S3Se2Y6 [C2/m, no. 12] was studied in vdW-DF, where its density of states within about 0.4 eV of the Fermi level equals 0.613 states/eV per atom. Within PBEsol, a neutral interstitial H atom (H_i) in BaCu2P2 [P4/nmm, no. 129] (30 atoms per supercell) is found to have a density of states within about 0.4 eV of the Fermi level of 0.297 states/eV per atom. Within mBEEF, AuNi4Yb [F-43m, no. 216] (remark: 4f moments left out) is found to have a density of states within about 0.4 eV of the Fermi level of 0.841 states/eV per atom, a spin polarisation near the Fermi level of -53.40 % and a largest spin moment on one atom of 0.572 μB. GaIn9Mg2 [P4/mmm, no. 123] was studied in vdW-DF2, where its density of states within about 0.4 eV of the Fermi level equals 0.476 states/eV per atom.